With HSE06 on r2SCAN geometries, we obtain for an O atom (bonded to 4 In; 3.11 Å from the defect) at an O vacancy (charge +2; the missing O was bonded to 3 In; nearest metals In at 2.1 Å, In at 2.1 Å, In at 2.3 Å, In at 3.5 Å and In at 3.6 Å) in glassy In2O3 (remark: such values missed their lab check; a learned potential made the glass; includes a lasting rearrangement of the glass; the sign means little, as η is near 1) a NQCC C_Q for ¹⁷O of 1.94 MHz. With r2SCAN meta-GGA, we obtain for an O atom (bonded to 2 In and 1 Ga; 1.88 Å from the defect) at interstitial H (charge +1; as a hydroxyl; nearest metals In at 2.5 Å, In at 2.7 Å, Zn at 2.8 Å, In at 2.9 Å and In at 3.0 Å) in a-InGaZnO (In:Ga:Zn = 5:1:3) (remark: such values missed their lab check; a learned potential made the glass) a NQCC C_Q for ¹⁷O of 4.09 MHz and a quadrupolar asymmetry of 0.49. Calculations on an O atom (bonded to 1 In, 1 Ga and 1 Zn at 1.83 to 2.10 Å) in a-InGaZnO (In:Ga:Zn = 3:1:1) (pristine structure from quench run 1) with r2SCAN with semicore states (remark: such values missed their lab check; a learned potential made the glass) yield a NQCC C_Q for ¹⁷O of 4.34 MHz. Calculations on an O atom (bonded to 2 Ga and 1 Zn; 2.68 Å from the defect) at an O vacancy holding one H (charge +1; as H on metal; the missing O was bonded to 1 In and 2 Ga; nearest metals Zn at 2.0 Å, In at 2.3 Å, Ga at 2.7 Å, Ga at 3.1 Å and Ga at 3.4 Å) in a-InGaZnO (In:Ga:Zn = 1:4:1) with HSE06 on r2SCAN geometries (remark: such values missed their lab check; a learned potential made the glass; includes a lasting rearrangement of the glass) yield a NQCC C_Q for ¹⁷O of 6.41 MHz. With HSE06 on r2SCAN geometries, we obtain for an O atom (bonded to 1 In, 1 Ga and 1 Zn at 1.82 to 2.03 Å) in reduced-density amorphous InGaZnO4 (ρ = 4.75 g cm⁻³) (pristine structure from quench run 7) (remark: such values missed their lab check; a learned potential made the glass) a NQCC C_Q for ¹⁷O of 6.41 MHz. With LAK on r2SCAN geometries, we obtain for an O atom (bonded to 4 In; 3.24 Å from the defect) at an O vacancy (charge +2; the missing O was bonded to 2 In, 1 Ga and 1 Zn; nearest metals In at 2.1 Å, In at 2.3 Å, Ga at 2.4 Å, Zn at 2.9 Å and Ga at 3.3 Å) in a-InGaZnO (In:Ga:Zn = 3:1:2) (remark: such values missed their lab check; a learned potential made the glass; includes a lasting rearrangement of the glass) a NQCC C_Q for ¹⁷O of 1.61 MHz. Calculations on an O atom (bonded to 2 Ga and 1 Zn; 3.67 Å from the defect) at an O vacancy holding two H (charge +2; as one H on metal and a hydroxyl; the missing O was bonded to 2 Ga and 2 Zn; nearest metals Ga at 1.8 Å, Zn at 2.6 Å, Zn at 2.9 Å, Ga at 3.0 Å and Zn at 3.1 Å) in amorphous gallium zinc oxide with an atomic Ga:Zn ratio of 1:1 with LAK on r2SCAN geometries (remark: such values missed their lab check; a learned potential made the glass) yield a NQCC C_Q for ¹⁷O of 5.03 MHz. Calculations on an O atom (bonded to 3 Ga and 1 Zn; 2.99 Å from the defect) at interstitial H (charge -1; as a hydroxyl; nearest metals Ga at 2.4 Å, Ga at 2.4 Å, Zn at 2.9 Å, Ga at 2.9 Å and Ga at 3.3 Å) in amorphous gallium zinc oxide with an atomic Ga:Zn ratio of 5:1 with HSE06 on r2SCAN geometries (remark: such values missed their lab check; a learned potential made the glass; metals trap two of the electrons, and in HSE06 such forms are almost never as stable as charge +1) yield a NQCC C_Q for ¹⁷O of 2.80 MHz. With r2SCAN meta-GGA, we obtain for an O atom (bonded to 2 Ga and 1 Zn at 1.84 to 2.01 Å) (the lower in coupling of 2 such) in a-InGaZnO (In:Ga:Zn = 1:3:2) (pristine structure from quench run 2) (remark: such values missed their lab check; a learned potential made the glass) a NQCC C_Q for ¹⁷O of 4.92 MHz and a quadrupolar asymmetry of 0.53. With HSE06 on r2SCAN geometries, we obtain for an O atom (bonded to 3 In and 1 Zn; 3.78 Å from the defect) at an O vacancy holding one H (charge +1; as H on metal; the missing O was bonded to 1 In and 3 Zn; nearest metals Zn at 1.9 Å, In at 1.9 Å, Zn at 2.1 Å, Zn at 2.6 Å and Zn at 3.3 Å) in amorphous indium zinc oxide with an atomic In:Zn ratio of 1:1 (remark: such values missed their lab check; a learned potential made the glass) a NQCC C_Q for ¹⁷O of 2.97 MHz. With LAK on r2SCAN geometries, we obtain for an O atom (bonded to 3 In and 1 Ga at 1.90 to 2.29 Å) in a-InGaZnO (In:Ga:Zn = 2:2:1) (pristine structure from quench run 3) (remark: such values missed their lab check; a learned potential made the glass) a NQCC C_Q for ¹⁷O of -1.35 MHz. With r2SCAN with semicore states, we obtain for an O atom (bonded to 1 In, 1 Ga and 2 Zn at 1.92 to 2.18 Å) in a-InGaZnO (In:Ga:Zn = 5:1:6) (pristine structure from quench run 3) (remark: such values missed their lab check; a learned potential made the glass) a NQCC C_Q for ¹⁷O of 1.24 MHz. Calculations on an O atom (bonded to 1 In and 2 Ga at 1.91 to 2.16 Å) in amorphous indium gallium oxide with an atomic In:Ga ratio of 1:1 (pristine structure from quench run 3) with r2SCAN with semicore states (remark: such values missed their lab check; a learned potential made the glass) yield a NQCC C_Q for ¹⁷O of 3.51 MHz. Calculations on an O atom (bonded to 1 In, 1 Ga and 1 Zn at 1.83 to 2.11 Å) in a-InGaZnO (In:Ga:Zn = 2:1:1) (pristine structure from quench run 7) with LAK on r2SCAN geometries (remark: such values missed their lab check; a learned potential made the glass) yield a NQCC C_Q for ¹⁷O of 2.67 MHz. Calculations on an O atom (bonded to 3 In and 1 Zn; 3.00 Å from the defect) at an O vacancy (charge +2; the missing O was bonded to 2 In and 1 Ga; nearest metals In at 2.3 Å, In at 2.3 Å, Ga at 2.4 Å, Zn at 2.6 Å and Zn at 3.4 Å) in a-InGaZnO (In:Ga:Zn = 4:2:3) with LAK on r2SCAN geometries (remark: such values missed their lab check; a learned potential made the glass) yield a NQCC C_Q for ¹⁷O of -2.64 MHz. Calculations on an O atom (bonded to 2 In and 1 Ga; 2.65 Å from the defect) at interstitial H (charge -1; as H on metal; nearest metals In at 1.8 Å, In at 2.7 Å, In at 2.7 Å, In at 3.1 Å and In at 3.1 Å) in a-InGaZnO (In:Ga:Zn = 10:1:1) with LAK on r2SCAN geometries (remark: such values missed their lab check; a learned potential made the glass; usually not the lowest form at this charge) yield a NQCC C_Q for ¹⁷O of 4.61 MHz.